Compound, Space group, Theory, Shear elastic modulus [GPa], Young's modulus [GPa], experimental value
monoclinic RbGeICl2, "Cm, monoclinic", r2SCAN+rVV10, 7, 19, -
monoclinic As2TeS2, "C2, monoclinic", r2SCAN+rVV10, 14, 33, -
trigonal Hf3VMn8, "P3m1, trigonal", r²SCAN, 92, 204, -
BeB2C2, Pmmn, r2SCAN+rVV10, 164, 389, -
trigonal ordered ZnTe0.2Se0.8, "P3m1, trigonal", r2SCAN+rVV10, 28, 73.1, -
monoclinic Ti6ON5, "C2/m, monoclinic", r²SCAN, 176, 435, -
tetragonal Ti4CrC4, "I4/m, tetragonal", r²SCAN, 163, 385, -
rhombohedral MoBe3, "R-3m, rhombohedral", r²SCAN, 164, 380, -
zinc-blende cadmium telluride, "F-43m, cubic", r2SCAN+rVV10, 13.6, 36.9, "shear modulus = 14.2 GPa, Young's modulus = 37 GPa (zincblende)"
orthorhombic Mg2VO3, "Immm, orthorhombic", r2SCAN+U+rVV10, 129, 311, -
kesterite-type Ag2ZnGeS4, -, r²SCAN, 19, 51, -
tetragonal MnPd3Zn12, "P4/mmm, tetragonal", r²SCAN, 37, 100, -
tetragonal Ni3Cu, "I4/mmm, tetragonal", r²SCAN, 88, 232, -
KNaSe3, Cmc21, r²SCAN, 9, 23, -
rhombohedral ScI3 (scandium iodide), "R-3, rhombohedral", r2SCAN+rVV10, 10, 24, -
tetragonal LaPdCuSi2, "I-4m2, tetragonal", r²SCAN, 65, 165, -
RbYMnWO6, P21, r²SCAN, 35, 91, -
orthorhombic ScTi4N5, "Immm, orthorhombic", r²SCAN, 193.8, 472, -
orthorhombic YCoNi, "Imma, orthorhombic", r²SCAN, 35, 96, -
alpha-tin tungstate, -, r²SCAN, 43.7, 111, -
Cu2MgSnS4, I-42m, r²SCAN, 26, 71, -
orthorhombic Pd4InAs3, "Imm2, orthorhombic", r²SCAN, 27.6, 77.3, -
cubic Fe10AlB3, "Fm-3m, cubic", r²SCAN, 83, 216, -
orthorhombic MgMo2O5, "Cmcm, orthorhombic", r²SCAN, 55, 147, -
Sc4NiAu3, P4/mmm, r²SCAN, 40, 108, -
Ca5O4(OH)2, P-3m1, r2SCAN+rVV10, 26, 71, -
trigonal LiGeSbTe3, "P3m1, trigonal", r2SCAN+rVV10, 22, 56, -
tetragonal SrIr4Si3, "P4/mmm, tetragonal", r²SCAN, 85, 211, -
tetragonal TiTaSi, "I4/mmm, tetragonal", r²SCAN, 93, 239, -
triclinic ordered CaZr0.5Ti0.5GeO5, "P-1, triclinic", r²SCAN, 63, 161, -
ScNi2Si2, I4/mmm, r²SCAN, 68, 178, -
monoclinic CaVSiO5, "P21/c, monoclinic", r2SCAN+U, 69, 177, -